{"formula": "Ru2Al3", "sg": "I4/mmm", "case": "Ni impurity, element-rich limits at μi = μi(pure element) or where a vacancy formation energy reaches zero, other compounds neglected", "xc": "PBEsol on r2SCAN geometries", "remark": "the same calculation in r2SCAN missed its lab check; this route is in doubt", "Q (V_Ru mechanism, equilibrium, Ru-rich, from the most stable site) [eV]": 5.48, "equilibrium activation energy Q for diffusion via Al vacancies in the Ru-rich limit, measured from its lowest-energy site [eV]": 3.03, "equilibrium activation energy Q for diffusion via Ru vacancies in the Al-rich limit, measured from its lowest-energy site [eV]": 3.80, "Q (V_Al mechanism, equilibrium, Al-rich, from the most stable site) [eV]": 6.94}
{"formula": "CHCCHCHC adsorbed on Al/Cu-terminated η2-CuAl(001) (axes b < c < a)", "xc": "rev-vdW-DF2", "shortest C-Al distance (adsorbate C, surface Al) [Å]": 1.93, "shortest C-Cu distance (adsorbate C, surface Cu) [Å]": 2.16, "maximum C-C bond length within the adsorbate [Å]": 1.47, "C–H bond length in the adsorbate [Å]": 1.10}
{"formula": "amorphous SiO2 with 4.1 F per nm²", "case": "C atom (bonded to 3 H and C) of intact adsorbed BuPO3H2, coverage 0.69 per nm²", "xc": "PBEsol ΔSCF on r2SCAN+rVV10 geometries", "remark": "its lab check passed, but had no case like this; one small patch, and a learned potential made the glass; the surface is metastable, as it has a lower form", "BE(C 1s) relative to E_vac of the surface prior to adsorption (single-line experimental calibration) [eV]": 290.59}
{"formula": "dimer-reconstructed diamond(100)-(2×1) capped with one F per dimer atom", "case": "etch step (*C)2(*CF)CF + HF(g) → (*C)(*CF)CF2 + *CH (HF breaking the C-C back bond), supercell cross-section 1.01 nm²", "xc": "r2SCAN+rVV10", "remark": "not checked against measurements", "binding energy of the reactant to the surface (negative if bound) [eV]": -0.12, "relative energy of the product (separated reactants = 0) [eV]": 4.50}
{"formula": "HF2⁻-induced Si–Si cleavage of Si(SiH3)(OH)2-SiH3 in water (cluster model for Si)", "case": "1 M etchant, no further explicit water, associative path", "xc": "PBE0-D3(BJ)/SMD//B3LYP-D4", "remark": "this method missed its lab check; with so few waters the barrier may be far off", "largest free energy barrier at 25 °C measured from the reactants or any preceding minimum [kJ/mol]": 44.1, "log10 k (Eyring, per bond, k in s⁻¹, 25 °C, 1 M etchant)": 5.1}
{"formula": "SiH2Cl2* dissociating into SiHCl2* and H* on Ru/Si-terminated RuSi (CsCl type) (110) precovered with 2.1 trimethylenemethane per square nanometre", "case": "0.97 nm² cell, tmm: trimethylenemethane", "xc": "harmonic transition-state theory on RPBE//rev-vdW-DF2", "remark": "the surface itself rearranges; the layer rearranges into a higher form than its reference, and a lower one may exist; an adsorbed state may be short-lived; it may split as it lands", "log10 of the forward rate constant in s⁻¹ at 200 °C": 11.3, "log10 of the forward rate constant in s⁻¹ at 300 °C": 11.7, "log10 of the forward rate constant in s⁻¹ at 400 °C": 11.9}
{"formula": "Co (cobalt metal)", "sg": "P6_3/mmc", "case": "pure shear stress on the (0001) plane in the [1-100] direction", "xc": "DFT (PBEsol)", "bond length d of the most stretched Co–Co pair at a shear strain of 10.5% [Å]": 2.661, "bond length d of the most stretched Co–Co pair at a shear strain of 14% [Å]": 2.801}
{"formula": "calcium-doped wurtzite Zn0.67Mg0.33O (4.17% of cation sites)", "case": "0 GPa, one Zn30Mg16Ca2O48 quasirandom supercell, lowest of the unconstrained ferroelectric switching paths found, 48 formula units", "xc": "HSE06 on r2SCAN+rVV10 geometries", "remark": "not checked against measurements; its saddle is one of uniform reversal", "switching barrier Eb [meV per formula unit]": 64.1}
{"formula": "CuAu-ordered Ga0.5Al0.5As", "case": "point defect Ni(Ga), ordered alloy, elemental reference states for all atomic chemical potentials", "xc": "hybrid DFT (HSE06)", "remark": "a hybrid suits this metal reservoir poorly; not checked against measurements", "formation energy with the Fermi level at midgap [eV]": 1.16, "q minimizing the formation energy E_f(q) at EF = Eg/2 above the VBM [e]": -1, "E_f(q = 0, EF = E_VBM) [eV]": 1.74, "E_f(q = -1, EF = E_VBM) [eV]": 2.08, "E_f(q = -2, EF = E_VBM) [eV]": 3.67}
{"formula": "initially bare Al(111), then modified (added Br: 3.6 per nm²)", "case": "recoil ejection of AlBr from the surface, kick along the outward normal to the group AlBr as a whole with ligands that it shared with its neighbours, which has 9 Al-Al and 1 Br-Al bonds to the surface and whose Al lies 2.66 Å below the highest atom, 0.83 nm² cell at 0 K, one trajectory after a recoil of 3.212 eV", "xc": "r2SCAN molecular dynamics", "magnetic moment summed over the atomic spheres of the AlBr at 260.97 fs [Bohr magnetons]": 0.00, "magnetic moment summed over the atomic spheres of the AlBr at 373.94 fs [Bohr magnetons]": 0.00}
{"formula": "non-crystalline Ga-Zn oxide of metal composition Ga:Zn = 1:1", "case": "Zn atom (bonded to 4 O at 1.91 to 2.22 Å), pristine, quenched model 8", "xc": "DFT (r2SCAN)", "remark": "such values missed their lab check; a learned potential made the glass", "zinc-67 quadrupolar coupling C_Q [MHz]": 25.9, "asymmetry parameter η of the electric field gradient tensor": 0.69}
{"formula": "the reaction CH3OH* → CH2OH* + H* on Rh(100)", "xc": "rev-vdW-DF2", "carbon-hydrogen distance in the activated complex (bond being broken) [Å]": 1.45, "rigid-slab imaginary frequency at the first-order saddle point, given as a positive number [cm-1]": 816, "total net Bader charge of the adsorbed species in the TS geometry [e]": 0.00, "zero-point vibrational energy correction to the forward reaction barrier [eV]": -0.16}
{"formula": "regular silicon–oxygen bond near the interface of SiO2 on Si0.75Ge0.25(001) strained to silicon", "case": "0.6 Å into the Si0.75Ge0.25 from interface 1, total charge 0, reaction: Si-O + NH3 → Si-NH2 + H-O", "xc": "r2SCAN + transition-state theory with a kT/h prefactor", "remark": "one path at one site in one model; the bonds that change differ from those named; not checked against measurements", "log₁₀ of the forward reaction rate (s⁻¹) including zero-point energy at 125 °C": -8.5, "log₁₀ of the forward reaction rate (s⁻¹) including zero-point energy at 400 °C": 0.5}
{"formula": "H interstitial in an amorphous In-Mg mixed oxide (In:Mg = 5:1 by moles of metal)", "xc": "HISS", "remark": "a learned potential made the glass; not checked against measurements; leaves out levels buried in the valence band; some of its traps are shallow in r2SCAN, and may ionise in a larger cell", "σ(εKS) of the filled defect level over sites, charge -1, OH group with two trapped electrons nearby [eV]": 0.49}
{"formula": "hydroxylated hexagonal La2O3(0001) (10.0 OH/nm²)", "case": "surface O atom (bonded to H and 2 La, and to Al of the adsorbate; donating an H bond to O; 0.1 Å above the adsorbate-free surface's top heavy atom) beside the adsorbed product of the step O-H* + AlMe2(OiPr) → O-AlMe(OiPr)* + CH4, surface concentration Γ = 0.83 nm⁻²", "xc": "r2SCAN ΔSCF on r2SCAN+rVV10 geometries", "remark": "its lab check passed, but had no case like this; one of several forms of this termination; the surface is metastable, as it has a lower form; the product may have lower forms; a little less sure, as it converged slowly", "BE(O 1s) relative to E_vac of the surface prior to adsorption (single-line experimental calibration) [eV]": 535.19}
{"formula": "monoclinic hafnium dioxide", "case": "Y(Hf)–La(Hf) center, charge -1, spin 1/2, about C1 symmetry, nucleus: O with 1 Hf at 2.06 Å, 1 O at 2.13 Å, 1 Y at 2.17 Å and 1 La at 2.30 Å, with the most spin", "xc": "r2SCAN on HSE06 geometries", "remark": "this charge is never the stable one", "¹⁷O CQ [MHz]": -8.68, "site spin magnetisation (Voronoi-cell integration) [electrons]": 0.504}